Computed values

PET-OMAD-S (machine-learned potential) predicts that monoclinic Tl2PbSe3 [#12] (remark: without LO-TO splitting) has a highest Γ-point phonon frequency of 122 1/cm. PBEsol+D3(BJ) gives chalcopyrite AgAlS2 [#122] (+3% shear strain between [110] and [001]) (remark: doubtful) a hole eff. mass (directional harmonic avg.) of 1.212 m₀. PET-OMat-S (machine-learned potential) predicts that monoclinic Co2Cu5Ni5 [#12] has a cell volume per atom of 11 Å^3/atom. SevenNet-0 (machine-learned potential) predicts that IrCo3Ni2 [Amm2] has a bulk modulus K of 203 GPa. r2SCAN+SOC gives orthorhombic NbMoCu2Al4 [#21] a cell volume per atom of 15 Å^3/atom. r2SCAN+D3(BJ) gives trigonal VMo3Se7Te [#156] a cell volume per atom of 21 Å^3/atom. LDA gives tetragonal MnRu3Al2 [#123] (remark: not the ground state; doubtful: it includes the strain energy of another functional's geometry) a ΔHf of -0.4 eV atom⁻¹. MACE-MPA-0 (machine-learned potential) predicts that tetragonal Mg2HfAl [#123] has a bulk modulus K of 67 GPa. GLLB-SC gives cubic BeZn3S4 [#215] a hole eff. mass (directional harmonic avg.) of 0.505 m₀. GGA-PBEsol gives cubic Ti3Au [#221] (on the lattice of Ti3Cu) (remark: without LO-TO splitting) a highest Γ-point phonon frequency of 306 1/cm. PET-OMAD-S+D3(BJ) (machine-learned potential) gives cubic Na2O [#227] (+1% biaxial strain in the (111) plane) a strain energy of 0.741 meV/atom and a mean in-plane stress σ∥ (positive = tensile) of 0.278 GPa. GFN1-xTB (tight binding) gives tetragonal In3P2As [#115] (P-4m2 order with 44% unlike pairs) a GH of 19.48 GPa, a VRH Young's modulus of 52.93 GPa, a C11 of 93.14 GPa, a C12 of 41.08 GPa, a C13 of 53.14 GPa and a C33 of 81.61 GPa. PBEsol+DMFT gives trigonal CrV2MoN4 [#164] (P-3m1 order with 9% unlike pairs) a max. long-lived d moment (PM state) of 0.342 μB, an instantaneous d-shell moment (maximum over sites) of 1.923 μB and a quasiparticle mass enhancement factor m*/mb of 1.329. GFN1-xTB (tight binding) gives an ultrathin sheet of WMo2S6 (+3% biaxial strain in its plane) a hole eff. mass (directional harmonic avg.) of 1.027 m₀, a strain energy of 19.04 meV/atom and a mean normal membrane stress (tension positive) of 3.156 N/m. LDA gives trigonal RhCo4Ni [#156] a cell volume per atom of 11 Å^3/atom. r²SCAN gives tetragonal PdNiSn4 [#123] a density of states within about 0.2 eV of the Fermi energy of 0.385 states/eV per atom. r²SCAN gives monoclinic Ta2Mo5 [#12] a calculated VBM–CBM gap of 0.0 eV. GGA-PBEsol predicts that trigonal Sn4Pb2STe5 [#156] (+1.5% uniaxial strain along [11-20]) has a strain energy of 0.917 meV/atom and a σ (uniaxial, tension positive) of 0.713 GPa. r²SCAN predicts that monoclinic Ti6CSe2 [#12] (-2.4% biaxial strain in the (001) plane) has a cell volume per atom of 14 Å^3/atom. r²SCAN predicts that triclinic NiAg2Cu2Ir2 [#1] (Cm order with 46% unlike pairs) has a cell parameter a of 3.735 Å, a lattice parameter b of 4.634 Å, a c of 6.170 Å, a theoretical density of 13.49 g/cm3 and a mean nearest-neighbour distance of 2.587 Å. GGA-PBEsol gives Pr2Fe2O3Se2 [I4/mmm] (-1.5% biaxial strain in the (001) plane) a magnetization M of 1.1 μ_B/atom. GGA-PBEsol predicts that LuPt5As [P4/mmm] has a bulk modulus K of 209 GPa. GGA-PBEsol predicts that rhombohedral HgInAsS [#160] has a GH of 21.64 GPa, a VRH Young's modulus of 57.48 GPa, a C11 of 88.52 GPa, a C12 of 39.58 GPa, a C13 of 36.37 GPa and a C33 of 101.0 GPa. HSE predicts that hexagonal Ti6CuTeSe [#174] has a ΔHf of -0.5 eV atom⁻¹. SevenNet-l3i5 (machine-learned potential) predicts that cubic Mo2CrMn [#225] has a GH of 68.61 GPa, a VRH Young's modulus of 184.8 GPa, a C11 of 276.0 GPa, a C12 of 163.7 GPa, a C44 of 78.45 GPa and a Poisson's ratio νH in the Hill approximation of 0.347. GGA-PBEsol predicts that orthorhombic Sn2CdS3 [#65] (Cmmm order) has a cell volume per atom of 22 Å^3/atom. r²SCAN predicts that cubic Co5NiO8 [#216] has a ΔHf of -1.1 eV atom⁻¹. HSE gives orthorhombic FeCo2Ru5 [#65] (on the lattice of FeCo2Ni5) a calculated VBM–CBM gap of 0.0 eV. HSE gives AgCrTeF2 [P4/mmm] (spins parallel) a largest local magnetic moment (spin contribution) of 3.349 μB. GGA-PBEsol gives tetragonal NiCu6Zn [#123] (-0.75% biaxial strain in the (001) plane) a cell volume per atom of 11 Å^3/atom. HSE predicts that Ru3PtNi2 [P3m1] has a density of states within about 0.2 eV of the Fermi energy of 0.474 states/eV per atom, a spin polarisation in the vicinity of the Fermi level of -9.88 % and a largest local magnetic moment (spin contribution) of 1.313 μB. OFR2 predicts that TaPt6Sn [P4/mmm] (-1.5% biaxial strain in the (001) plane) has a cell volume per atom of 16 Å^3/atom.